{"compound": "germanium(IV) oxide", "space_group": "C2/m", "system": "(001) slab, d_slab = 15.1 Å", "method": "GGA-PBEsol", "ionization potential [eV]": 8.28}
{"compound": "Ba3Ca", "space_group": "P4/mmm", "system": "(110) slab, d_slab = 10.1 Å", "method": "HSE", "electronic DOS in a window of about ±0.2 eV centered on the Fermi energy [states/eV per atom]": 1.177}